- IrAl (CsCl prototype), Σ3 (112)[1-10] symmetric tilt grain boundary, Si on Ir site, areal solute density 1/0.88 nm⁻²: PBEsol (remark: not checked against measurements) segregation energy from a substitutional site in bulk IrAl (negative if bound) (most stable site) -1.03 eV
- P substituting for Al at the metastable form of the coincidence interface of IrAl(110) with O-terminated α-quartz SiO2(0001), substituting for Al on the interface plane, one solute atom per 1.27 nm², matched at 10:6 surface cells, rotated by 0°, SiO2 strained by 1.4% and -0.6%: r2SCAN (remark: not checked against measurements; an idealized interface, with no sites tried inside the SiO2; the partner has distorted; the clean interface may be only metastable; the host has moments that may be an artifact) segregation energy from a substitutional site in bulk IrAl (negative if bound) -2.27 eV
- Al replacing Ir at the coincidence heterointerface of IrAl(110) and the Ta-terminated (0001) face of WC-prototype TaN, substituting on the most open Ir site, one antisite atom per 1.14 nm², matched at 9:16 surface cells, rotated by 5.9°, TaN strained by -0.4% and -4.2%: r2SCAN (remark: not checked against measurements; an idealized interface, with no sites tried inside the TaN) segregation energy from a substitutional site in bulk IrAl (negative if bound) -0.09 eV